DFT results

formula & symmetry & functional & remark & result \\
\hline
AgPO$_{4}$ & C2/c & r2SCAN meta-GGA & - & density-of-states mass of conduction electrons 6.5 m0; conduction-band effective DOS at 300 K 4.2e+20 cm^-3; energy offset of the second conduction band from the first 0.41 eV; m$_{h}$* 4.2 m0; hole DOS effective mass 8.8 m0; effective DOS N$_{v}$ (T = 300 K) 6.5e+20 cm^-3 \\
Ba$_{7}$Sn$_{3}$O$_{2}$ & Cmmm & r2SCAN meta-GGA & - & calculated fundamental gap including spin–orbit effects 0.00 eV \\
potassium scandium chromium chloride (KScCrCl6) & C2/c & r2SCAN+U+rVV10 & - & net magnetization 0.44 Bohr magnetons per atom \\
FePt$_{9}$Zn$_{2}$ & P4/mmm & r2SCAN meta-GGA & - & Fermi-level DOS including spin-orbit effects 0.79 per eV per atom; cohesive energy including spin-orbit coupling 4.82 eV/atom \\
Ag$_{2}$EuF$_{2}$SrTe$_{2}$ & P4mm, no. 99 & r2SCAN meta-GGA & - & site-projected magnetic moment of Eu 6.77 μ_B \\
Ba3Cr2H12 & P-3m1 & r2SCAN meta-GGA & - & separation of the two highest valence bands in the VBM spin channel 0.00 eV \\
ScTi$_{2}$Co$_{2}$ & I4/mmm & r2SCAN meta-GGA & - & Re(ε) at 633 nm 7.0; imaginary permittivity ε″ at 633 nm 22 \\
NaZnHP$_{2}$O$_{7}$ & P-1 & r2SCAN meta-GGA & - & hole mass m$_{h}$ at 10° off the b-axis 2.1 m0; hole mass 16° off the c-axis 14 m0; m$_{h}$ at 5° to the (100) plane normal 36 m0 \\
In$_{5}$Ga & Cmmm & r2SCAN meta-GGA & - & average Bader volume per In atom 25.5 Å^3; average Bader volume per Ga atom 22.6 Å^3 \\
CsCu$_{2}$TcI$_{8}$ & C2/m & r2SCAN+U+rVV10 & - & Cs 5p orbital occupancy per atom 6.0; centre of gravity of the occupied Cs 5p states with respect to the top of the valence band -8.27 eV; Cu 3d orbital occupancy per atom 9.8; centre of gravity of the occupied Cu 3d states with respect to the top of the valence band -2.49 eV; Tc 4d orbital occupancy per atom 5.6; centre of gravity of the occupied Tc 4d states with respect to the top of the valence band -3.07 eV \\
Pd5Sn2 & Ibam & r2SCAN meta-GGA & - & heat of formation -0.49 eV/atom \\
Y$_{4}$PdS$_{2}$ & Cmcm & r2SCAN meta-GGA & - & heat of formation -1.57 eV/atom \\
CoTe & P4/nmm & r2SCAN+rVV10 & metallic, and in good metals electrons carry most of the heat & Pugh's ductility index (B/G) 1.31; longitudinal sound velocity 2.98 km/s; transverse wave speed c$_{T}$ 1.83 km/s; Debye-averaged speed of sound 2.02 km/s; Θ$_{D}$ 215 K; minimum lattice thermal conductivity κ$_{min}$ 0.47 W m⁻¹ K⁻¹ \\
LiLa$_{2}$AgO$_{2}$S$_{2}$ & P-4m2 & r2SCAN meta-GGA & - & average electron effective mass 0.47 m0 \\
Y$_{5}$In$_{2}$Bi$_{2}$ & Cmce & r2SCAN+rVV10 & - & μ$_{0M}$ 0.042 T; P(E$_{F}$) 70 % \\
ZrNiCuZn & F-43m & r2SCAN meta-GGA & metallic, and in good metals electrons carry most of the heat & Pugh's ductility index (B/G) 4.60; longitudinal sound velocity 4.84 km/s; transverse wave speed c$_{T}$ 1.99 km/s; Debye-averaged speed of sound 2.25 km/s; Θ$_{D}$ 276 K; minimum lattice thermal conductivity κ$_{min}$ 0.83 W m⁻¹ K⁻¹ \\